Simulation summary

PET-OMat-S (machine-learned potential) run on Mg-Nb-Ni compound MgNbNi₂ (Fm3̄m) finished: formation energy from the elements = -0.14 eV/atom
GGA-PBEsol run on CsMoTeO₆ (P312) finished: near-Fermi-level density of states (DOS, window half-width ≈ 0.2 eV) = 0.182 states/eV per atom